Calculated properties

Calculations on BaAg2O4 [I41/a] with DFT (r2SCAN) yield a vibrational free energy F_vib at T = 50 K of 56 meV per atom, a vibrational free energy F_vib at T = 100 K of 54 meV per atom, a vibrational free energy F_vib at T = 200 K of 41 meV per atom, a vibrational free energy F_vib at T = 298 K of 20 meV per atom, a vibrational free energy F_vib at T = 600 K of -81 meV per atom and a vibrational free energy F_vib at T = 1000 K of -272 meV per atom. Calculations on Cs2Zr(IO3)6 [R-3] with DFT (r2SCAN) yield a vibrational free energy F_vib at T = 50 K of 59 meV per atom, a vibrational free energy F_vib at T = 100 K of 55 meV per atom, a vibrational free energy F_vib at T = 200 K of 40 meV per atom, a vibrational free energy F_vib at T = 298 K of 16 meV per atom, a vibrational free energy F_vib at T = 600 K of -94 meV per atom and a vibrational free energy F_vib at T = 1000 K of -295 meV per atom. With DFT (r2SCAN), we obtain for Ba2Ca2Cu3HgO8 [P4/mmm] a vibrational free energy F_vib at T = 50 K of 49 meV per atom, a vibrational free energy F_vib at T = 100 K of 46 meV per atom, a vibrational free energy F_vib at T = 200 K of 33 meV per atom, a vibrational free energy F_vib at T = 298 K of 10 meV per atom, a vibrational free energy F_vib at T = 600 K of -99 meV per atom and a vibrational free energy F_vib at T = 1000 K of -300 meV per atom. Calculations on tetragonal B1 Cu1 Hg2 S4 [No. 82] with DFT (r2SCAN) yield a vibrational free energy F_vib at T = 50 K of 42 meV per atom, a vibrational free energy F_vib at T = 100 K of 37 meV per atom, a vibrational free energy F_vib at T = 200 K of 17 meV per atom, a vibrational free energy F_vib at T = 298 K of -12 meV per atom, a vibrational free energy F_vib at T = 600 K of -142 meV per atom and a vibrational free energy F_vib at T = 1000 K of -373 meV per atom. With DFT (r2SCAN), we obtain for garnet-type Na1.5Li1.5ScF6 a vibrational free energy F_vib at T = 50 K of 53 meV per atom, a vibrational free energy F_vib at T = 100 K of 51 meV per atom, a vibrational free energy F_vib at T = 200 K of 39 meV per atom, a vibrational free energy F_vib at T = 298 K of 19 meV per atom, a vibrational free energy F_vib at T = 600 K of -82 meV per atom and a vibrational free energy F_vib at T = 1000 K of -273 meV per atom. With r2SCAN+U, we obtain for monoclinic Mo1 O5 Si1 Sr1 [No. 15] a vibrational free energy F_vib at T = 50 K of 76 meV per atom, a vibrational free energy F_vib at T = 100 K of 74 meV per atom, a vibrational free energy F_vib at T = 200 K of 66 meV per atom, a vibrational free energy F_vib at T = 298 K of 51 meV per atom, a vibrational free energy F_vib at T = 600 K of -30 meV per atom and a vibrational free energy F_vib at T = 1000 K of -192 meV per atom. Calculations on C10H22MgO2 [C2/c] with r2SCAN+rVV10 yield a vibrational free energy F_vib at T = 50 K of 238 meV per atom, a vibrational free energy F_vib at T = 100 K of 237 meV per atom, a vibrational free energy F_vib at T = 200 K of 232 meV per atom, a vibrational free energy F_vib at T = 298 K of 224 meV per atom, a vibrational free energy F_vib at T = 600 K of 183 meV per atom and a vibrational free energy F_vib at T = 1000 K of 95 meV per atom. With DFT (r2SCAN), we obtain for α-PbBiVO5 a vibrational free energy F_vib at T = 50 K of 57 meV per atom, a vibrational free energy F_vib at T = 100 K of 53 meV per atom, a vibrational free energy F_vib at T = 200 K of 37 meV per atom, a vibrational free energy F_vib at T = 298 K of 13 meV per atom, a vibrational free energy F_vib at T = 600 K of -100 meV per atom and a vibrational free energy F_vib at T = 1000 K of -305 meV per atom. With r2SCAN+rVV10, we obtain for sulvanite-type Cu3VTe4 a vibrational free energy F_vib at T = 50 K of 27 meV per atom, a vibrational free energy F_vib at T = 100 K of 21 meV per atom, a vibrational free energy F_vib at T = 200 K of -1 meV per atom, a vibrational free energy F_vib at T = 298 K of -35 meV per atom, a vibrational free energy F_vib at T = 600 K of -183 meV per atom and a vibrational free energy F_vib at T = 1000 K of -438 meV per atom. Calculations on rhombohedral Al2 O12 Se3 [No. 148] with DFT (r2SCAN) yield a vibrational free energy F_vib at T = 50 K of 84 meV per atom, a vibrational free energy F_vib at T = 100 K of 82 meV per atom, a vibrational free energy F_vib at T = 200 K of 75 meV per atom, a vibrational free energy F_vib at T = 298 K of 61 meV per atom, a vibrational free energy F_vib at T = 600 K of -15 meV per atom and a vibrational free energy F_vib at T = 1000 K of -169 meV per atom. Calculations on thiospinel CuIr2S4 [Fd-3m] with DFT (r2SCAN) yield a vibrational free energy F_vib at T = 50 K of 43 meV per atom, a vibrational free energy F_vib at T = 100 K of 40 meV per atom, a vibrational free energy F_vib at T = 200 K of 26 meV per atom, a vibrational free energy F_vib at T = 298 K of 2 meV per atom, a vibrational free energy F_vib at T = 600 K of -111 meV per atom and a vibrational free energy F_vib at T = 1000 K of -320 meV per atom. Calculations on Ag3Mg2SbO6 [P3112] with DFT (r2SCAN) yield a vibrational free energy F_vib at T = 50 K of 62 meV per atom, a vibrational free energy F_vib at T = 100 K of 60 meV per atom, a vibrational free energy F_vib at T = 200 K of 49 meV per atom, a vibrational free energy F_vib at T = 298 K of 30 meV per atom, a vibrational free energy F_vib at T = 600 K of -64 meV per atom and a vibrational free energy F_vib at T = 1000 K of -245 meV per atom. With DFT (r2SCAN), we obtain for tetragonal LaFeAsO a vibrational free energy F_vib at T = 50 K of 39 meV per atom, a vibrational free energy F_vib at T = 100 K of 36 meV per atom, a vibrational free energy F_vib at T = 200 K of 20 meV per atom, a vibrational free energy F_vib at T = 298 K of -7 meV per atom, a vibrational free energy F_vib at T = 600 K of -128 meV per atom and a vibrational free energy F_vib at T = 1000 K of -348 meV per atom. Calculations on MnPtSnO6 [P42nm] with r2SCAN+U yield a vibrational free energy F_vib at T = 50 K of 76 meV per atom, a vibrational free energy F_vib at T = 100 K of 75 meV per atom, a vibrational free energy F_vib at T = 200 K of 68 meV per atom, a vibrational free energy F_vib at T = 298 K of 54 meV per atom, a vibrational free energy F_vib at T = 600 K of -22 meV per atom and a vibrational free energy F_vib at T = 1000 K of -177 meV per atom. Calculations on orthorhombic Au1 Na2 O2 Rb1 [No. 58] with DFT (r2SCAN) yield a vibrational free energy F_vib at T = 50 K of 38 meV per atom, a vibrational free energy F_vib at T = 100 K of 34 meV per atom, a vibrational free energy F_vib at T = 200 K of 14 meV per atom, a vibrational free energy F_vib at T = 298 K of -15 meV per atom, a vibrational free energy F_vib at T = 600 K of -147 meV per atom and a vibrational free energy F_vib at T = 1000 K of -380 meV per atom. Calculations on Ta4AlC3 MAX phase with DFT (r2SCAN) yield a vibrational free energy F_vib at T = 50 K of 64 meV per atom, a vibrational free energy F_vib at T = 100 K of 62 meV per atom, a vibrational free energy F_vib at T = 200 K of 50 meV per atom, a vibrational free energy F_vib at T = 298 K of 31 meV per atom, a vibrational free energy F_vib at T = 600 K of -63 meV per atom and a vibrational free energy F_vib at T = 1000 K of -244 meV per atom.